DFT results

crystal  system  method  remark  minimum energy thermochemically required for the reaction at 0 K [eV]
gas-phase dissociative ionization e⁻ + CoCp(CNMe) → CoCp + CNMe⁺ + 2 e⁻  CNMe: methyl isocyanide  r2SCAN-D4//ωB97X-D3(BJ)  not checked against measurements  13.60
the gas-phase dissociative electron attachment e⁻ + CF3Br → CF3⁻ + Br  -  r2SCAN-D4//ωB97X-D3(BJ)  not checked against measurements  1.40
gas-phase dissociative ionization e⁻ + Mo(MeCp)(CO) → Mo(CO) + MeCp⁺ + 2 e⁻  -  B2GP-PLYP-D3(BJ)//ωB97X-D3(BJ)  not checked against measurements; a ground state's spin is unsure; spin-contaminated  12.43
gas-phase dissociative ionization e⁻ + SnMe2Et → SnMe2⁺ + C2H5 + 2 e⁻  -  CCSD(T)//ωB97X-D3(BJ)  not checked against measurements  9.25
gas-phase dissociative ionization e⁻ + GaH3(NMe3) → GaH3⁺ (as loosely held pieces) + NMe3 + 2 e⁻  -  r2SCAN-D4//ωB97X-D3(BJ)  not checked against measurements  11.27
the gas-phase dissociative ionization e⁻ + Ir(O2CH)3 → Ir(O2CH)2⁺ + O2CH + 2 e⁻  -  ωB97M-V//ωB97X-D3(BJ)  not checked against measurements  12.14
the gas-phase dissociative electron attachment e⁻ + FeCpMe(CO) → FeMe(CO) + Cp⁻  -  ωB97M-V//ωB97X-D3(BJ)  not checked against measurements  1.22
dissociative electron ionisation of an isolated GeH2FCl molecule giving neutral GeHFCl, H⁺ and 2 outgoing electrons  -  r2SCAN-D4//ωB97X-D3(BJ)  not checked against measurements  16.93
formation of the SiBr⁺/H⁻ ion pair in electron collisions with free SiHBr molecules  -  CCSD(T)//ωB97X-D3(BJ)  not checked against measurements  9.62
HfF3⁻ formation through loss of neutral NH3 in DEA to gaseous HfF3(NH3)  -  PBE0-D3(BJ)//ωB97X-D3(BJ)  not checked against measurements  -0.24
reaction PbOF2(g) + e⁻ → PbOF⁻(g) + F(g)  -  r2SCAN-D4//ωB97X-D3(BJ)  not checked against measurements  -0.45
gas-phase dissociative electron attachment e⁻ + SiEt(OMe) → Si(OMe)⁻ + C2H5  -  PBE0-D3(BJ)//ωB97X-D3(BJ)  not checked against measurements  2.27
gas-phase dissociative ionization e⁻ + AlMe2(dmp) → AlMe2 + dmp⁺ (rearranged) + 2 e⁻  dmp: 3-dimethylaminopropyl  r2SCAN-D4//ωB97X-D3(BJ)  not checked against measurements  9.21
the gas-phase dissociative ionization e⁻ + ReOF3 → ReOF2⁺ + F + 2 e⁻  -  CCSD(T)//ωB97X-D3(BJ)  not checked against measurements; a ground state's spin is unsure  13.62
reaction MoClBr2(g) + e⁻ → MoClBr⁻(g) + Br(g)  -  r2SCAN-D4//ωB97X-D3(BJ)  not checked against measurements  1.00
gas-phase dissociative ionization e⁻ + GaH(NMe2) → Ga(NMe2)⁺ + H + 2 e⁻  -  ωB97M-V//ωB97X-D3(BJ)  not checked against measurements  8.63